## Ba2Ca2BiPO (#107)
r2SCAN+SOC results
remark: The undoped crystal's own electrons and holes change the coefficient by 10 μV/K or more up to 10¹⁸ per cm³ at 300 K, up to 10¹⁹ at 600 K and up to 10¹⁹ at 900 K, and the second set's often at heavier doping and lower temperature too. Those values hang on the gap, and on giving electrons and holes the same relaxation time. r2SCAN usually makes a gap too narrow. HSE06 gives these bands a gap of 0.37 eV
undoped carriers of each sign (300 K): 1.1e+17 per cm³
undoped carriers of each sign (600 K): 2.4e+18 per cm³
undoped carriers of each sign (900 K): 9.6e+18 per cm³